Calculated properties

DFT-r2SCAN gives Ag8Ni in I4/mmm (+3% biaxial strain in the (001) plane) a strain normal to the (001) plane of -4.646 %.
DFT-r2SCAN gives Pd8Ag in I4/mmm (+3.6% biaxial strain in the (001) plane) a strain normal to the (001) plane of -5.590 %.
DFT-PBEsol gives TiMnCo6 in P4/mmm (+1.5% biaxial strain in the (001) plane) (remark: doubtful) a strain normal to the (001) plane of -0.624 %.
DFT-HSE06 predicts that Ca4Mg4Si3Ge in I4mm (+1.5% biaxial strain in the (001) plane) has a strain normal to the (001) plane of -1.002 %.
DFT-r2SCAN predicts that PtCu3 in P4/nmm (+1.2% biaxial strain in the (001) plane) has a strain normal to the (001) plane of -2.168 %.
DFT-r2SCAN predicts that LaAgIn5 in P4/mmm (-1.5% biaxial strain in the (001) plane) has a strain normal to the (001) plane of 1.681 %.
DFT-r2SCAN predicts that the yttrium osmium platinum silicide Y₂OsPt₃Si₄ in P4̄m2, No. 115 ((001) in-plane biaxial strain of -1.2%) has a strain normal to the (001) plane of 1.254 %.
DFT-r2SCAN gives intermetallic Ti₅MoCo₄ in P4/mmm, No. 123 ((001) in-plane biaxial strain of +1.5%) a strain normal to the (001) plane of -0.998 %.
DFT-PBEsol gives intermetallic TiTa₄Fe₅ in P4/mmm, No. 123 ((001) in-plane biaxial strain of -1.2%) a strain normal to the (001) plane of 1.238 %.
DFT-PBEsol predicts that intermetallic CrPd₃ in I4/mmm, No. 139 ((001) in-plane biaxial strain of -2.4%) has a strain normal to the (001) plane of 2.849 %.
DFT-r2SCAN gives La3Ni2O6 in I4/mmm (-2.4% biaxial strain in the (001) plane) a strain normal to the (001) plane of 1.684 %.
DFT-PBEsol predicts that Ta2MnCuPt12 in I4/mmm (+0.5% biaxial strain in the (001) plane) has a strain normal to the (001) plane of -0.595 %.
DFT-r2SCAN gives the gold tantalum telluride Au₃TaTe₄ in P4̄2m, No. 111 ((001) in-plane biaxial strain of +1%) a strain normal to the (001) plane of -0.725 %.
DFT-r2SCAN predicts that IrCuLa₂As₂O₂ in P4̄m2, No. 115 ((001) in-plane biaxial strain of -3%) has a strain normal to the (001) plane of 4.001 %.
DFT-PBEsol predicts that copper thiochromite in I4₁/amd, No. 141 ((001) in-plane biaxial strain of -1%) has a strain normal to the (001) plane of 0.975 %.
DFT-r2SCAN predicts that intermetallic Ru₃Ni₂Cu in P4mm, No. 99 ((001) in-plane biaxial strain of -0.75%) has a strain normal to the (001) plane of 1.048 %.
DFT-r2SCAN predicts that intermetallic CuAuSn in I4/mmm, No. 139 ((001) in-plane biaxial strain of +2%) has a strain normal to the (001) plane of -2.092 %.
DFT-r2SCAN gives Hf4PtPd in P4/mmm (-1.5% biaxial strain in the (001) plane) a strain normal to the (001) plane of 2.376 %.
DFT-PBEsol predicts that intermetallic Ti₂Cu₃ in I4/mmm, No. 139 ((001) in-plane biaxial strain of +0.5%) has a strain normal to the (001) plane of -0.686 %.
DFT-r2SCAN predicts that Y2ZrIr3 in P4/mmm (+2% biaxial strain in the (001) plane) has a strain normal to the (001) plane of -1.804 %.
DFT-PBEsol gives NbCrCN in P4/mmm, No. 123 ((001) in-plane biaxial strain of +0.8%) a strain normal to the (001) plane of -0.267 %.
DFT-r2SCAN predicts that intermetallic RhNi₂Cu₂Al₅ in P4mm, No. 99 ((001) in-plane biaxial strain of -0.5%) has a strain normal to the (001) plane of 0.644 %.
DFT-r2SCAN gives the lanthanum antimonide La₂Sb in I4/mmm, No. 139 ((001) in-plane biaxial strain of +1.2%) a strain normal to the (001) plane of -0.714 %.
DFT-PBEsol gives Ru2CoPt4Cu in P4/mmm (-1% biaxial strain in the (001) plane) a strain normal to the (001) plane of 1.101 %.